Computed values

Crystal  System  Theory  Remark  Result
hydroxylated monoclinic HfO2(-111) with 2.3×10¹⁴ cm⁻² terminal and 2.3×10¹⁴ cm⁻² bridging OH groups  reaction O-Ta(NtBu)(NEt2)2* + H2O → O-Ta(NtBu)(NEt2)(OH)* + HNEt2 (co-reactant's ligand exchange; following O-H* + Ta(NtBu)(NEt2)3 → O-Ta(NtBu)(NEt2)2* + HNEt2; the grafted Ta is bonded to two O of the surface), lateral cell area of 1.31 nm²  rev-vdW-DF2//r2SCAN+rVV10  r2SCAN+rVV10 missed its lab check on barriers; a higher saddle may lie on the way; the barrier may be largely the molecule's release from another site  activation barrier from the adsorbed state 0.96 eV; TS energy vs. separated reactants -0.13 eV; reverse reaction barrier measured from an intermediate 0.95 eV
a-SiO2 with F at an areal density of 4.1 × 10¹⁴ cm⁻²  etch step (*O)SiF3 + *Si-F → *O-*Si + SiF4(g) (SiF4 leaving, with a neighbour's F; once the site has reacted with 2 HF), four-coordinate Si site, Si-F = 1.56/1.57/1.57 Å and Si-O = 1.60 Å in the initial state, 1.60 Å bond dissociates, 1.45 nm² periodic cell  HSE06-D3(BJ)//r2SCAN+rVV10 with a CCSD(T) cluster correction  r2SCAN+rVV10 missed its lab check on barriers; one patch of a glass that a learned potential made; one site of one small amorphous model; the surface is metastable, as it has a lower form  energy barrier 3.61 eV; reverse activation energy relative to the adsorbed products 1.43 eV
bare bixbyite-type In2O3(111)  ligand transfer O* + POCl3 → O-POCl2* + Cl*, which hands Cl to a top In atom (originally bonded to 5 O), A = 1.78 nm² per surface cell  r2SCAN+rVV10  not checked against measurements; the ligand ends on another atom  reaction barrier with respect to the path's starting point 0.31 eV; ETS relative to the separated reactants -0.79 eV; reverse barrier 2.37 eV; overall activation barrier (maximum energy increase from any state to a subsequent one) 0.31 eV
clean α-Al2O3(0001) surface  reaction WF5* → WF4* + F* (further dissociation; following WF6 → WF5* + F*; the grafted W is bonded to three O of the surface), lateral cell area of 1.37 nm²  r2SCAN+rVV10  not checked against measurements; a lower path may exist; the starting surface has a lower form  activation barrier 0.09 eV; reverse barrier 0.46 eV; effective energy barrier (largest climb from any state to any later state on the path) 0.09 eV
bare W(110)  reaction AlMe* → Al* + Me* (further dissociation; following AlMe3 → AlMe2* + Me* and then AlMe2* → AlMe* + Me*; the grafted Al is bonded to four W of the surface), 1.13 nm² cell  RPBE//r2SCAN+rVV10  not checked against measurements  activation barrier 1.07 eV; reverse barrier 0.08 eV
Si(110) capped by a monolayer of H, one on each topmost Si  etch step (*Si)(*SiH)2SiBr + Br(g) → (*SiH)2SiBr2 + *Si• (Br• breaking the Si-Si back bond), A = 1.25 nm² per surface cell  rev-vdW-DF2//r2SCAN+rVV10  r2SCAN+rVV10 missed its lab check on barriers; a barrierless path may exist; a lower path may exist; semilocal DFT tends to lower or remove radicals' barriers; the etchant has already bound at the start; the saddle may be that of another motion  Ea from an intermediate 0.31 eV
bare (110) facet of GaP  etch step *GaF2 + HF(g) → *GaF2-F + H (on 1 P), where F is shared with Ga (HF splitting its H-F bond; once the site has reacted with 2 HF), A = 1.25 nm² per surface cell  ωB97M-V//r2SCAN+rVV10  not checked against measurements; a barrierless path may exist  Ea from an intermediate 0.50 eV; ETS relative to the separated reactants -0.59 eV; Ea,rev (from an intermediate) 0.79 eV
otherwise pristine AlN(10-10) surface  reaction SiH2Cl2(g) + NH2* → NH(SiH2Cl)* + HCl(g) (exchange with a surface group; the two bonds swap partners) at a surface Al atom, H on an adjacent N atom, 1.23 nm² surface cell  RPBE//r2SCAN+rVV10  not checked against measurements; no saddle was found; the reference surface relaxed to a lower form; the surface rearranged as it relaxed  Ea (from the adsorbed state) 2.47 eV
dimer-reconstructed Ge(100)-(2×1) surface with each dimer atom capped by one Br  etch step F(g) → F (on its neighbour Ge), with none of the surface's bonds parted (the first reaction of F• near the Ge-Ge back bond of (*Ge)2GeBr2; once the site has reacted with 1 Br2), A = 1.28 nm² per surface cell  rev-vdW-DF2//r2SCAN+rVV10  r2SCAN+rVV10 missed its lab check on barriers; a barrierless path may exist; another bond may react more easily; includes the strain of a crowded layer; one ligand starts as a bridge to another atom; semilocal DFT tends to lower or remove radicals' barriers; the etchant has already bound at the start; the saddle may be that of another motion  reaction barrier with respect to the path's starting point 0.19 eV; ETS relative to the separated reactants -3.07 eV
β-Si3N4(0001) with 6.0 NH2 and 6.0 NH per nm²  reaction Ga-N-H* + SiH2Cl2 → Ga-N-SiH2Cl* + HCl (next cycle's ligand exchange; following N-H* + GaMe3 → N-GaMe2* + CH4 and then N-GaMe2* + NH3 → N-GaMe(NH2)* + CH4 and then N-GaMe(NH2)* + NH3 → N-Ga(NH2)2* + CH4; the grafted Ga is bonded to one N and one NH2 of the surface), 1.50 nm² cell  rev-vdW-DF2//r2SCAN+rVV10  r2SCAN+rVV10 missed its lab check on barriers; a higher saddle may lie on the way  Ea (from the adsorbed state) 1.06 eV; energy of the transition state with respect to the infinitely separated reactants -0.27 eV; reverse activation energy from an intermediate 1.01 eV; overall ΔE‡ including the desorption step (greatest rise from any state to any that follows it) 1.26 eV
a-MgSiO3  reaction Mg-O + H2 → Mg-H + H-O of one molecule with one Mg-O bond, one 2.02 Å Mg–O bond selected for low product energy, attacked Mg with 5 O neighbours, leaving O with 1 Si and 2 Mg neighbours at 91° and 137° to the bond  r2SCAN+rVV10  barely checked against measurements; a learned potential made the glass; other bonds change too; probably about 0.2 eV too low, to judge by coupled cluster on molecules; the search is unsure in glasses with a metal  activation energy relative to the molecule's lowest-energy state next to the bond 2.19 eV
a-Ta3N5  reaction Ta-N + NH3 → Ta-NH2 + H-N of one molecule with one Ta-N bond, for cleavage of one 1.97 Å bond selected for a low transition-state energy, where the attacked Ta has 5 N neighbors and the departing N has 3 Ta neighbors, with angles of 100° and 135° to the bond at that N  rev-vdW-DF2 on r2SCAN+rVV10 geometries  barely checked against measurements; a learned potential made the glass; other bonds change too; probably about 0.2 eV too low, to judge by coupled cluster on molecules; the search is unsure in glasses with a metal; includes the molecule's move from another atom, where it may react more easily; the attacked bond doesn't fully break  activation energy relative to the molecule's lowest-energy state next to the bond 0.54 eV
NH2/OH/NH-terminated a-Si2N2O (1.7, 3.4 and 3.4 groups/nm², respectively)  etch step (*N)(*O)2Si(NH2) + HF(g) + H2O(g) → (*O)2SiF(NH2) + *NH + H2O(g) (HF breaking the Si-N back bond, with H2O as the proton's relay), Si site with initial bond lengths Si-O 1.63, 1.64 Å and Si-N 1.71, 1.72 Å, breaking the 1.72 Å bond, 1.18 nm² cell  rev-vdW-DF2//r2SCAN+rVV10  r2SCAN+rVV10 missed its lab check on barriers; a higher saddle may lie on the way; its edge-sharing tetrahedra may be unusually reactive; one patch of a glass that a learned potential made; one site of one small amorphous model; the surface is metastable, as it has a lower form  energy barrier from the adsorbed reactants to the transition state 1.34 eV; ETS (relative to separated reactants) -0.30 eV; energy barrier for the reverse reaction, starting from an intermediate 0.99 eV
β-PbF2(111)  ligand transfer F* + Si(CH3)4 → CH3* + SiF(CH3)3, which hands CH3 to a top Pb atom (originally bonded to 7 F), 1.35 nm² cell  r2SCAN+rVV10  this method missed its lab check on barriers; a lower path may exist; a surface atom is also pulled from its site  intrinsic activation energy (relative to the adsorbed reactant) 1.84 eV; ETS relative to the separated reactants 1.41 eV; Ea,overall (largest rise from any state to a later one, incl. desorption) 1.84 eV
a-ZnSnO3  reaction Sn-O + H2O → Sn-OH + H-O of one molecule with one Sn-O bond, at the bond with the lowest-energy activated complex found  rev-vdW-DF2 on r2SCAN+rVV10 geometries  barely checked against measurements; a learned potential made the glass; probably about 0.2 eV too low, to judge by coupled cluster on molecules; the search is unsure in glasses with a metal; the molecule may have easier ways to react; the attacked bond doesn't fully break  activation energy relative to the molecule's lowest-energy state next to the bond 0.71 eV
hydrogenated amorphous silicon (a-Si:H) containing 10% hydrogen (H12Si108 supercell)  reaction Si-H + HCl → Si-Cl + H2 of one molecule with one Si-H bond, at the bond with the lowest-energy activated complex found  r2SCAN+rVV10  barely checked against measurements; a learned potential made the glass; probably about 0.2 eV too low, to judge by coupled cluster on molecules; a higher saddle may lie on the way  activation energy relative to the molecule's lowest-energy state next to the bond 1.02 eV
bare θ-TaN(0001), ending in Ta  etch step O3(g) → O (on 3 Ta) + O2 (near the surface, with no covalent bond to it) (O3 breaking its O-O bond), 0.89 nm² cell  r2SCAN+rVV10  not checked against measurements; no saddle was found; the surface is metastable, as it has a lower form  reaction barrier with respect to the path's starting point 0.00 eV
α-AlF3(01-12) with one added AlF3 unit  ligand transfer F* + SiI(CH3)3 → I* + SiF(CH3)3, which hands I to the added Al atom (originally bonded to 5 F), 1.92 nm² cell  RPBE//r2SCAN+rVV10  r2SCAN+rVV10 missed its lab check on barriers; a higher saddle may lie on the way; a lower path may exist; the barrier may be largely the molecule's release from another site  intrinsic activation energy (relative to the adsorbed reactant) 1.94 eV; ETS relative to the separated reactants 1.97 eV; reverse activation energy from the adsorbed products 1.67 eV
C(100)-(2×1):H diamond with one H per dimer C  etch step (*C)2(*CH)CH + CH3(g) → (*C)2(*CH)C• + CH4(g) (CH3• taking H), 1.01 nm² slab model  HSE06-D3(BJ)//r2SCAN+rVV10 with a ωB97M-V cluster correction  r2SCAN+rVV10 missed its lab check on barriers; semilocal DFT tends to lower or remove radicals' barriers  energy barrier from the adsorbed reactants to the transition state 0.62 eV; ETS (relative to separated reactants) 0.50 eV; reverse activation energy relative to the adsorbed products 0.68 eV
otherwise clean Si(001)-2×1, with its top layer of Ge  reaction SiHCl* → SiH* + Cl* (decomposition of an adsorbed fragment; the group's Cl moves to a surface Ge atom that is three or more bonds from its site) bridging neighbouring atoms of two dimers in one row (Ge and Ge), 2.36 nm² cell  RPBE//r2SCAN+rVV10  r2SCAN+rVV10 missed its lab check on barriers; the reference surface relaxed to a lower form  activation barrier 1.00 eV
bare zinc-blende ZnS(110)  etch step SOCl2(g) → Cl (on 1 Zn) + SOCl (on 1 S) (SOCl2 breaking its S-Cl bond), 1.22 nm² cell  ωB97M-V//r2SCAN+rVV10  not checked against measurements; the saddle may be that of another motion  intrinsic activation energy (relative to the adsorbed reactant) 0.47 eV; ETS relative to the separated reactants -0.25 eV; reverse barrier 0.18 eV; overall activation barrier (maximum energy increase from any state to a subsequent one) 0.47 eV
uncovered (10-10) face of ZnO in the wurtzite structure  reaction AlMe2(OiPr) → AlMe(OiPr)* + Me* (dissociative adsorption), lateral cell area of 1.34 nm²  rev-vdW-DF2//r2SCAN+rVV10  r2SCAN+rVV10 missed its lab check on barriers  activation barrier from the adsorbed state 0.16 eV; TS energy vs. separated reactants -2.64 eV; reverse barrier 0.66 eV
hydroxylated rutile-phase SnO2(110) bearing 4.7 terminal and 4.7 bridging OH groups per nm²  reaction O-H* + In(acac)3 → O-In(acac)2* + Hacac (first ligand exchange), lateral cell area of 1.29 nm²  rev-vdW-DF2//r2SCAN+rVV10  r2SCAN+rVV10 missed its lab check on barriers; crowded by its periodic images; sensitive to the slab's thickness; the saddle may be that of another motion  activation barrier from the adsorbed state 0.22 eV; TS energy vs. separated reactants -0.93 eV; reverse reaction barrier measured from an intermediate 0.17 eV
clean Au(111)  reaction TiCl4 → TiCl3* + Cl* (dissociative adsorption), lateral cell area of 1.16 nm²  r2SCAN+rVV10  this method missed its lab check on barriers  activation barrier from the adsorbed state 0.52 eV; TS energy vs. separated reactants -0.16 eV; reverse barrier 0.13 eV; effective energy barrier (largest climb from any state to any later state on the path) 0.52 eV